| Crystal | Space group | Functional | Remark | Result |
|---|---|---|---|---|
| C₇Cl₅N | Pc | rVV10 | - | Voigt–Reuss–Hill shear modulus 4.71 GPa; Young's modulus E in the Hill approximation 12.56 GPa; Poisson's ratio ν_H in the Hill approximation 0.334 |
| Ti₈Fe₂InGa₅ | I4/mmm | PET-OMat-S (machine-learned potential) | doubtful: the cell is unstable against strain in DFT | Voigt–Reuss–Hill shear modulus 44.41 GPa; Young's modulus E in the Hill approximation 118.4 GPa; single-crystal elastic constant C11 162.3 GPa; single-crystal elastic constant C12 87.52 GPa; single-crystal elastic constant C13 103.8 GPa; single-crystal elastic constant C33 152.5 GPa |
| MgSnZn₂O₄ | P2/m | MACE-MPA-0 (machine-learned potential) | - | Voigt–Reuss–Hill shear modulus 24.70 GPa; Young's modulus E in the Hill approximation 68.54 GPa; Poisson's ratio ν_H in the Hill approximation 0.387; longitudinal wave speed c_L in a polycrystal 4.817 km s⁻¹; transverse wave speed c_T in a polycrystalline solid 2.066 km s⁻¹; θ_D from elastic constants 302.6 K |
| FePt6Ni | P4/mmm | MACE-MPA-0 (machine-learned potential) | - | Voigt–Reuss–Hill shear modulus 87.10 GPa; Young's modulus E in the Hill approximation 233.4 GPa; maximum phonon frequency at Γ (simulation cell) 214.4 cm^-1; Poisson's ratio ν_H in the Hill approximation 0.340; longitudinal wave speed c_L in a polycrystal 4.461 km s⁻¹; transverse wave speed c_T in a polycrystalline solid 2.198 km s⁻¹ |
| NbFeIrNi | Pmmm | PET-OMat-S (machine-learned potential) | - | Voigt–Reuss–Hill shear modulus 108.1 GPa; Young's modulus E in the Hill approximation 274.4 GPa; Poisson's ratio ν_H in the Hill approximation 0.270; longitudinal wave speed c_L in a polycrystal 5.293 km s⁻¹; transverse wave speed c_T in a polycrystalline solid 2.972 km s⁻¹; θ_D from elastic constants 412.9 K |
| In₄GaSb₅ | I-4 | LDA | - | Voigt–Reuss–Hill shear modulus 24.37 GPa; Young's modulus E in the Hill approximation 62.56 GPa; single-crystal elastic constant C11 75.55 GPa; single-crystal elastic constant C12 31.62 GPa; single-crystal elastic constant C13 37.11 GPa; single-crystal elastic constant C33 70.43 GPa |
| HfZr3S6Se2 | R-3m | MACE-MPA-0+D3(BJ) (machine-learned potential) | - | Voigt–Reuss–Hill shear modulus 28.55 GPa; Young's modulus E in the Hill approximation 71.67 GPa; single-crystal elastic constant C11 83.37 GPa; single-crystal elastic constant C12 27.26 GPa; single-crystal elastic constant C13 29.43 GPa; single-crystal elastic constant C33 101.9 GPa |
| Cr₃SiP | Cmcm | SevenNet-0 (machine-learned potential) | - | Voigt–Reuss–Hill shear modulus 45.41 GPa; Young's modulus E in the Hill approximation 126.7 GPa; Poisson's ratio ν_H in the Hill approximation 0.395; longitudinal wave speed c_L in a polycrystal 6.899 km s⁻¹; transverse wave speed c_T in a polycrystalline solid 2.878 km s⁻¹; θ_D from elastic constants 411.9 K |